Simulation summary

CdSrICl3 (space group R3m) by PET-OMat-S (machine-learned potential) (remark: doubtful: it relaxed to a cell whose proportions differ from the given one's by over 8%) → Hill-averaged shear modulus G$_H$ 5.34 GPa, VRH Young's modulus 14.26 GPa, second-order elastic constant C$_{11}$ 28.46 GPa, second-order elastic constant C$_{12}$ 19.02 GPa, second-order elastic constant C$_{13}$ 6.99 GPa, second-order elastic constant C$_{33}$ 17.27 GPa
K$_2$Mg$_3$SnP$_4$ (space group No. 21) by PET-OMat-S (machine-learned potential) → Hill-averaged shear modulus G$_H$ 8.60 GPa, VRH Young's modulus 23.12 GPa, ν$_{VRH}$ 0.343, aggregate compressional wave velocity V$_P$ 3.821 km/s, transverse wave speed c$_T$ in a polycrystalline solid 1.867 km/s, Θ$_D$ (elastic) 209.5 K
In$_2$SiGeS$_6$ (space group No. 8) by r2SCAN+D3(BJ) → Hill-averaged shear modulus G$_H$ 18.59 GPa, VRH Young's modulus 46.97 GPa, maximum phonon frequency at Γ (simulation cell) 556.1 cm^-1, ΔE$_{mix}$ vs. C2/m InGeS$_3$ and C2/m InSiS$_3$ 0.961 meV/atom, ν$_{VRH}$ 0.264
MgSnP$_2$ (space group No. 122) by r2SCAN → Hill-averaged shear modulus G$_H$ 29.85 GPa, VRH Young's modulus 77.39 GPa, second-order elastic constant C$_{11}$ 89.54 GPa, second-order elastic constant C$_{12}$ 49.12 GPa, second-order elastic constant C$_{13}$ 51.63 GPa, second-order elastic constant C$_{33}$ 86.32 GPa
Mg$_4$Al (space group No. 71) by EAM (force field) → Hill-averaged shear modulus G$_H$ 14.23 GPa, VRH Young's modulus 38.23 GPa, ν$_{VRH}$ 0.343, aggregate compressional wave velocity V$_P$ 5.575 km/s, transverse wave speed c$_T$ in a polycrystalline solid 2.726 km/s, Θ$_D$ (elastic) 327.6 K
GeHf$_2$C$_3$ (space group No. 156) by MACE-MPA-0 (machine-learned potential) → Hill-averaged shear modulus G$_H$ 38.78 GPa, VRH Young's modulus 106.5 GPa, second-order elastic constant C$_{11}$ 193.2 GPa, second-order elastic constant C$_{12}$ 97.82 GPa, second-order elastic constant C$_{13}$ 103.5 GPa, second-order elastic constant C$_{33}$ 296.9 GPa
Be$_2$CuAlS$_4$ (space group No. 121) by PET-MAD-S 1.6 (machine-learned potential) → Hill-averaged shear modulus G$_H$ 47.40 GPa, VRH Young's modulus 120.7 GPa, second-order elastic constant C$_{11}$ 126.6 GPa, second-order elastic constant C$_{12}$ 64.60 GPa, second-order elastic constant C$_{13}$ 69.71 GPa, second-order elastic constant C$_{33}$ 135.8 GPa
Nb$_4$AlSnC$_2$ (space group No. 187) by PET-OMAD-S (machine-learned potential) → Hill-averaged shear modulus G$_H$ 88.51 GPa, VRH Young's modulus 224.2 GPa, second-order elastic constant C$_{11}$ 258.5 GPa, second-order elastic constant C$_{12}$ 91.51 GPa, second-order elastic constant C$_{13}$ 119.0 GPa, second-order elastic constant C$_{33}$ 265.1 GPa
Mg2Pd3Sn (space group P-3m1) by PET-OMAD-S (machine-learned potential) → Hill-averaged shear modulus G$_H$ 36.00 GPa, VRH Young's modulus 97.44 GPa, second-order elastic constant C$_{11}$ 179.4 GPa, second-order elastic constant C$_{12}$ 80.54 GPa, second-order elastic constant C$_{13}$ 68.74 GPa, second-order elastic constant C$_{33}$ 202.8 GPa
YScGa$_2$N$_4$ (space group No. 12) by MACE-MPA-0 (machine-learned potential) (remark: doubtful: the cell is unstable against strain in DFT) → Hill-averaged shear modulus G$_H$ 50.29 GPa, VRH Young's modulus 133.4 GPa, ν$_{VRH}$ 0.326, aggregate compressional wave velocity V$_P$ 5.856 km/s, transverse wave speed c$_T$ in a polycrystalline solid 2.974 km/s, Θ$_D$ (elastic) 433.2 K
Ti$_3$Ni$_3$GeSi$_2$ (space group No. 189) by PET-OMat-S (machine-learned potential) → Hill-averaged shear modulus G$_H$ 79.72 GPa, VRH Young's modulus 205.1 GPa, second-order elastic constant C$_{11}$ 249.6 GPa, second-order elastic constant C$_{12}$ 96.42 GPa, second-order elastic constant C$_{13}$ 130.7 GPa, second-order elastic constant C$_{33}$ 223.5 GPa
BaGe2Sn3 (space group P6/mmm) by SevenNet-0 (machine-learned potential) → Hill-averaged shear modulus G$_H$ 8.46 GPa, VRH Young's modulus 23.71 GPa, second-order elastic constant C$_{11}$ 47.80 GPa, second-order elastic constant C$_{12}$ 33.03 GPa, second-order elastic constant C$_{13}$ 35.67 GPa, second-order elastic constant C$_{33}$ 63.77 GPa
GaB2P3 (space group Imm2) by PET-MAD-S 1.6 (machine-learned potential) → Hill-averaged shear modulus G$_H$ 101.7 GPa, VRH Young's modulus 242.3 GPa, ν$_{VRH}$ 0.191, Vickers hardness (empirical model) 15.36 GPa, aggregate compressional wave velocity V$_P$ 8.575 km/s, transverse wave speed c$_T$ in a polycrystalline solid 5.298 km/s
Mg3ZnSe4 (space group P-43m) by PET-OMat-S (machine-learned potential) → Hill-averaged shear modulus G$_H$ 18.50 GPa, VRH Young's modulus 49.08 GPa, maximum phonon frequency at Γ (simulation cell) 297.3 cm^-1, ΔE$_{mix}$ vs. F$\bar{4}$3m ZnSe and F$\bar{4}$3m MgSe 8.929 meV/atom, ν$_{VRH}$ 0.326, aggregate compressional wave velocity V$_P$ 4.459 km/s
Sc$_2$HfPd (space group No. 123) by PET-OMat-S (machine-learned potential) → Hill-averaged shear modulus G$_H$ 34.45 GPa, VRH Young's modulus 90.67 GPa, second-order elastic constant C$_{11}$ 128.8 GPa, second-order elastic constant C$_{12}$ 63.68 GPa, second-order elastic constant C$_{13}$ 67.02 GPa, second-order elastic constant C$_{33}$ 94.24 GPa
HfPd2In (space group Fm-3m) by PET-OMat-S (machine-learned potential) → Hill-averaged shear modulus G$_H$ 35.14 GPa, VRH Young's modulus 97.37 GPa, second-order elastic constant C$_{11}$ 158.5 GPa, second-order elastic constant C$_{12}$ 132.9 GPa, second-order elastic constant C$_{44}$ 67.13 GPa, ν$_{VRH}$ 0.385